Simulation summary

Within r2SCAN+rVV10, a single Co adatom on one layer of pseudomorphic Ir on Ru(0001) (remark: not checked against measurements; the added element's arrangement is assumed) is found to have a hopping diffusion barrier in the easiest direction of 0.180 eV.